DFT results

A vacancy–silver defect pair (V_{S}–Ag_{Zn}) in zinc-blende ZnS in F4̄3m (global-minimum configuration found for each charge state) was studied in HSE (remark: not checked against measurements), where its defect relaxation volume in charge state -1 at EF = E_VBM equals -23.2 Å^3, its Ω_rel for q = -1 with EF at the conduction-band minimum equals -33.3 Å^3, its linear strain dependence of the formation energy under in-plane biaxial tension on (001), defect charge -1, Fermi level pinned at the valence band edge equals 89 meV/%, its dE_f/dε for uniaxial stress ∥ [110] (ε > 0 in tension, q = -1, EF = E_VBM, min. over orientations) equals 38 meV/% and its maximum strain derivative of the defect formation energy over orientations, uniaxial tension along [110], charge state -1, Fermi level at the VBM equals 53 meV/%.
Within GGA-PBEsol, the band of the torsion of OH bonded to Si (2 modes per cell) at the reacting site after the step O-H* + HfCl4 → O-HfCl3* + HCl on silicon (111) surface terminated with one OH group per outermost atom (supercell cross-section 1.2 nm²) (remark: not checked against measurements; an idealized termination; the product may have lower forms; rough, from few k-points) is found to have an infrared intensity per cell, sum of the two in-plane polarizations of 190 km/mol.
interstitial C near the interface of SiO2 on the polar faces of 4H-SiC (model 3) (0.9 Å into the amorphous SiO2 from interface 1, the Si face, (0001), of 4H-SiC against SiO2, bonded to 1 C + 1 H at charge +2, bonded to 1 C + 1 H + 1 Si at charge -2, Fermi level at the VBM of 4H-SiC, against graphite) was studied in HSE (remark: one site in one model; the defect moves or rebonds away from this site; not checked against measurements), where its formation energy for a defect charge of +2 equals -0.07 eV, its formation energy for a defect charge of +1 equals 0.34 eV, its formation energy for a defect charge of 0 equals 1.33 eV, its formation energy for a defect charge of -1 equals 4.80 eV and its formation energy for a defect charge of -2 equals 8.61 eV.
Within r²SCAN, a platinum atom occupying an aluminum lattice site (Pt_{Al}) in ordered Ga₀.₈₇₅Al₀.₁₂₅As in F4̄3m (atomically ordered alloy) is found to have a nearest-neighbour distance dNN of Pt (neighbour: As), charge 0 of 2.41 angstrom, an off-center distance of the Pt dopant, charge state 0 of 0.09 angstrom, a nearest-neighbour distance dNN of Pt (neighbour: As), charge -1 of 2.42 angstrom, an off-center distance of the Pt dopant, charge state -1 of 0.09 angstrom, a nearest-neighbour distance dNN of Pt (neighbour: As), charge -2 of 2.41 angstrom and an off-center distance of the Pt dopant, charge state -2 of 0.09 angstrom.